{"formula": "a-GaZnO (Ga:Zn = 1:1)", "case": "Ga atom (bonded to 4 O; 2.37 Å from the defect) at interstitial H (charge -1; as H on metal; nearest metals Zn at 1.6 Å, Ga at 2.1 Å, Ga at 2.4 Å, Zn at 3.0 Å and Zn at 3.1 Å)", "xc": "LAK on r2SCAN geometries", "remark": "such values missed their lab check; a learned potential made the glass; usually not the lowest form at this charge", "quadrupole coupling C_Q of ⁷¹Ga [MHz]": -17.9}
{"formula": "amorphous In-Ga-Zn-O (In:Ga:Zn = 1:2:1)", "case": "Ga atom (neighbours O at 1.95, 1.95, 1.97 and 2.11 Å; H at 1.58 Å; nearest metal Zn at 2.87 Å; 1.58 Å from the defect) at an O vacancy holding two H (charge 0; as two H on metals; the missing O was bonded to 1 In, 1 Ga and 1 Zn; nearest metals Zn at 1.8 Å, Ga at 2.1 Å, In at 2.6 Å, Ga at 3.1 Å and Ga at 3.2 Å)", "xc": "HSE06 on r2SCAN geometries", "remark": "such values missed their lab check; a learned potential made the glass; the sign means little, as η is near 1", "quadrupole coupling C_Q of ⁷¹Ga [MHz]": 11.7, "field-gradient asymmetry η": 0.95}
{"formula": "amorphous In-Ga-Zn-O (In:Ga:Zn = 1:1:2)", "case": "Ga atom (bonded to 4 O and 1 H; to 4 O without the defect; 1.74 Å from the defect) at interstitial H (charge -1; as H on metal; nearest metals Zn at 1.7 Å, Ga at 1.7 Å, Zn at 2.6 Å, Ga at 3.2 Å and In at 3.3 Å)", "xc": "DFT-r2SCAN", "remark": "such values missed their lab check; a learned potential made the glass; usually not the lowest form at this charge; includes a lasting rearrangement of the glass", "quadrupole coupling C_Q of ⁷¹Ga [MHz]": 21.2, "field-gradient asymmetry η": 0.76}
{"formula": "Ga2O3 (amorphous)", "case": "Ga atom (bonded to 3 O; to 4 O without the defect; 2.30 Å from the defect) at an O vacancy holding two H (charge +2; as one H on metal and a hydroxyl; the missing O was bonded to 3 Ga; nearest metals Ga at 1.8 Å, Ga at 1.8 Å, Ga at 2.3 Å, Ga at 2.9 Å and Ga at 3.3 Å)", "xc": "HSE06 on r2SCAN geometries", "remark": "such values missed their lab check; a learned potential made the glass", "quadrupole coupling C_Q of ⁷¹Ga [MHz]": 60.1}
{"formula": "amorphous In-Ga-Zn-O (In:Ga:Zn = 3:2:1)", "case": "Ga atom (bonded to 5 O at 1.84 to 2.13 Å), quenched structure 3, no defects", "xc": "r2SCAN with semicore states", "remark": "such values missed their lab check; a learned potential made the glass", "quadrupole coupling C_Q of ⁷¹Ga [MHz]": -27.7}
{"formula": "amorphous In-Ga-Zn oxide (In:Ga:Zn = 2:1:1)", "case": "Ga atom (with a share of the trapped electrons; neighbours O at 1.85, 1.89 and 2.00 Å; nearest metal Ga at 2.56 Å; 1.57 Å from the defect) at an O vacancy (charge 0; the missing O was bonded to 1 In, 2 Ga and 1 Zn; nearest metals Ga at 1.6 Å, Ga at 1.6 Å, In at 2.2 Å, Zn at 2.4 Å and In at 3.7 Å)", "xc": "DFT-r2SCAN", "remark": "such values missed their lab check; a learned potential made the glass", "quadrupole coupling C_Q of ⁷¹Ga [MHz]": -19.2, "field-gradient asymmetry η": 0.86}
{"formula": "amorphous In-Ga oxide (In:Ga = 1:5)", "case": "Ga atom (bonded to 5 O at 1.88 to 2.00 Å) (the higher in coupling of 2 such), defect-free, quenched sample 4", "xc": "LAK on r2SCAN geometries", "remark": "such values missed their lab check; a learned potential made the glass", "quadrupole coupling C_Q of ⁷¹Ga [MHz]": 8.4}
{"formula": "a-InGaO (In:Ga = 2:1)", "case": "Ga atom (bonded to 5 O; 3.98 Å from the defect) at an O vacancy (charge 0; the missing O was bonded to 3 In and 1 Ga; nearest metals In at 2.0 Å, In at 2.1 Å, In at 2.1 Å, Ga at 2.3 Å and Ga at 4.0 Å)", "xc": "HSE06 on r2SCAN geometries", "remark": "such values missed their lab check; a learned potential made the glass; it may ionize in a larger cell", "quadrupole coupling C_Q of ⁷¹Ga [MHz]": 16.1}
{"formula": "amorphous Ga-Zn oxide (Ga:Zn = 5:1)", "case": "Ga atom (bonded to 4 O at 1.81 to 1.87 Å), defect-free, quenched sample 8", "xc": "LAK on r2SCAN geometries", "remark": "such values missed their lab check; a learned potential made the glass", "quadrupole coupling C_Q of ⁷¹Ga [MHz]": 12.2}
{"formula": "amorphous In-Ga-Zn-O (In:Ga:Zn = 4:1:1)", "case": "Ga atom (with a share of the trapped electrons; neighbours O at 1.82, 1.84 and 1.95 Å; nearest metal In at 2.60 Å; 1.47 Å from the defect) at an O vacancy with one H 3.2 Å away (charge -1; as H on metal; the missing O was bonded to 2 In, 1 Ga and 1 Zn; the metals nearest to the vacant site are Ga at 1.5 Å, In at 1.9 Å, In at 2.1 Å, Ga at 3.7 Å and In at 3.8 Å)", "xc": "DFT-r2SCAN", "remark": "such values missed their lab check; a learned potential made the glass; it may ionize in a larger cell; metals trap two of the electrons, and in HSE06 such forms are almost never as stable as charge +1; includes a lasting rearrangement of the glass; the sign means little, as η is near 1", "quadrupole coupling C_Q of ⁷¹Ga [MHz]": -20.1, "field-gradient asymmetry η": 0.92}
{"formula": "a-InGaO (In:Ga = 3:1)", "case": "Ga atom (bonded to 5 O; 3.57 Å from the defect) at interstitial H (charge +1; as a hydroxyl; nearest metals In at 2.5 Å, In at 2.7 Å, In at 2.9 Å, In at 3.2 Å and In at 3.3 Å)", "xc": "HSE06 on r2SCAN geometries", "remark": "such values missed their lab check; a learned potential made the glass; the sign means little, as η is near 1", "quadrupole coupling C_Q of ⁷¹Ga [MHz]": 21.1}
{"formula": "amorphous In-Ga-Zn-O (In:Ga:Zn = 1:4:1)", "case": "Ga atom (bonded to 4 O; 2.38 Å from the defect) at interstitial H (charge +1; as a hydroxyl; nearest metals Ga at 2.4 Å, Ga at 2.4 Å, Ga at 2.8 Å, Zn at 2.9 Å and Ga at 3.0 Å)", "xc": "DFT-r2SCAN", "remark": "such values missed their lab check; a learned potential made the glass", "quadrupole coupling C_Q of ⁷¹Ga [MHz]": -19.2, "field-gradient asymmetry η": 0.70}
{"formula": "melt-quenched amorphous InGaZnO4 (quench rate 3 K/ps)", "case": "Ga atom (bonded to 4 O; 3.65 Å from the defect) at an O vacancy (charge +2; the missing O was bonded to 2 In and 1 Ga; nearest metals Ga at 2.3 Å, In at 2.5 Å, Zn at 2.6 Å, In at 2.9 Å and Zn at 3.2 Å)", "xc": "DFT-r2SCAN", "remark": "such values missed their lab check; a learned potential made the glass; includes a lasting rearrangement of the glass", "quadrupole coupling C_Q of ⁷¹Ga [MHz]": 13.0, "field-gradient asymmetry η": 0.79}
{"formula": "amorphous In-Ga-Zn-O (In:Ga:Zn = 2:1:2)", "case": "Ga atom (bonded to 4 O at 1.82 to 1.86 Å) (the lower in coupling of 2 such), quenched structure 5, no defects", "xc": "r2SCAN with semicore states", "remark": "such values missed their lab check; a learned potential made the glass", "quadrupole coupling C_Q of ⁷¹Ga [MHz]": -6.3}
{"formula": "amorphous In-Ga-Zn-O (In:Ga:Zn = 2:3:1)", "case": "Ga atom (bonded to 5 O; 2.61 Å from the defect) at an O vacancy (charge +2; the missing O was bonded to 1 In, 1 Ga and 1 Zn; nearest metals Zn at 2.3 Å, In at 2.4 Å, Ga at 2.6 Å, In at 3.0 Å and In at 3.2 Å)", "xc": "HSE06 on r2SCAN geometries", "remark": "such values missed their lab check; a learned potential made the glass; includes a lasting rearrangement of the glass", "quadrupole coupling C_Q of ⁷¹Ga [MHz]": -16.3}
{"formula": "a-GaZnO (Ga:Zn = 2:1)", "case": "Ga atom (bonded to 5 O; 3.51 Å from the defect) at interstitial H (charge -1; as a hydroxyl; nearest metals Ga at 2.4 Å, Ga at 2.6 Å, Ga at 2.8 Å, Ga at 2.9 Å and Ga at 3.1 Å)", "xc": "DFT-r2SCAN", "remark": "such values missed their lab check; a learned potential made the glass; metals trap two of the electrons", "quadrupole coupling C_Q of ⁷¹Ga [MHz]": 19.9, "field-gradient asymmetry η": 0.55}
{"formula": "amorphous In-Ga-Zn-O (In:Ga:Zn = 2:1:3)", "case": "Ga atom (bonded to 4 O; 3.21 Å from the defect) at an O vacancy (charge +2; the missing O was bonded to 1 Ga and 3 Zn; nearest metals Zn at 2.2 Å, Ga at 2.2 Å, Zn at 2.2 Å, Zn at 2.6 Å and Ga at 3.2 Å)", "xc": "LAK on r2SCAN geometries", "remark": "such values missed their lab check; a learned potential made the glass; includes a lasting rearrangement of the glass; the sign means little, as η is near 1", "quadrupole coupling C_Q of ⁷¹Ga [MHz]": -8.9}
{"formula": "amorphous Ga-Zn oxide (Ga:Zn = 1:5)", "case": "Ga atom (bonded to 4 O; 2.61 Å from the defect) at an O vacancy (charge +2; the missing O was bonded to 1 Ga and 3 Zn; nearest metals Zn at 2.0 Å, Zn at 2.4 Å, Zn at 2.6 Å, Ga at 2.6 Å and Zn at 3.0 Å)", "xc": "HSE06 on r2SCAN geometries", "remark": "such values missed their lab check; a learned potential made the glass", "quadrupole coupling C_Q of ⁷¹Ga [MHz]": 26.5}
{"formula": "amorphous In-Ga-Zn oxide (In:Ga:Zn = 1:1:4)", "case": "Ga atom (bonded to 4 O; 3.89 Å from the defect) at interstitial H (charge +1; as a hydroxyl; nearest metals Zn at 2.4 Å, Zn at 2.5 Å, Zn at 2.5 Å, Zn at 2.7 Å and In at 3.2 Å)", "xc": "LAK on r2SCAN geometries", "remark": "such values missed their lab check; a learned potential made the glass", "quadrupole coupling C_Q of ⁷¹Ga [MHz]": 2.8}
{"formula": "a-InGaO (In:Ga = 1:2)", "case": "Ga atom (bonded to 5 O; 3.25 Å from the defect) at interstitial H (charge +1; as a hydroxyl; nearest metals Ga at 2.2 Å, Ga at 2.4 Å, Ga at 2.5 Å, In at 2.9 Å and Ga at 3.3 Å)", "xc": "DFT-r2SCAN", "remark": "such values missed their lab check; a learned potential made the glass", "quadrupole coupling C_Q of ⁷¹Ga [MHz]": -13.6, "field-gradient asymmetry η": 0.84}